Simulation summary

With HISS, we obtain for MoFr2OBr5 [I4mm, #107] a Debye temperature (elastic) of 98.39 K.
Calculations on CsRbH4N2 [Pm] with r²SCAN yield a Debye temperature (elastic) of 198.1 K.
With LDA, we obtain for MgRbH2F [P4/mmm, #123] a Debye temperature (elastic) of 484.6 K.
Calculations on HfAg2MgTe4 [I-42m, #121] with GGA-PBEsol yield a Debye temperature (elastic) of 126.4 K.
With GGA-PBEsol, we obtain for CaLaPdAu [F-43m] a Debye temperature (elastic) of 194.9 K.
Calculations on AlGa2InSb4 [Pmm2, #25] with PET-MAD-S 1.6 (machine-learned potential) yield a Debye temperature (elastic) of 233.2 K.
Calculations on Sn2BeMgAs4 [I-4, #82] with GGA-PBEsol yield a Debye temperature (elastic) of 281.7 K.
Calculations on MnFe [P-6m2] with r²SCAN yield a Debye temperature (elastic) of 665.1 K.
With GGA-PBEsol, we obtain for Rb2GaAlO4 [I-4] a Debye temperature (elastic) of 351.6 K.
Calculations on SnInAgS4 [I-4, #82] with GGA-PBEsol yield a Debye temperature (elastic) of 211.8 K.
Calculations on TaLuC2 [R-3m, #166] with GGA-PBEsol yield a Debye temperature (elastic) of 530.6 K.
With GGA-PBEsol, we obtain for GaAl2BaSi [I4mm, #107] a Debye temperature (elastic) of 323.9 K.